At the r2SCAN level, Tb2OS2 (P21/c) shows a Tb RMS displacement per axis at 298 K of 0.075 angstrom, an O RMS displacement per axis at 298 K of 0.078 angstrom and a S RMS displacement per axis at 298 K of 0.085 angstrom.

According to r2SCAN+SOC, electrons in Cu3TaSe2S2 (Cmm2, no. 35) has a maximum PF/τ at 300 K of 16 ×10¹⁰ W/(m K² s), a maximum PF/τ at 600 K of 30 ×10¹⁰ W/(m K² s) and a maximum PF/τ at 900 K of 36 ×10¹⁰ W/(m K² s).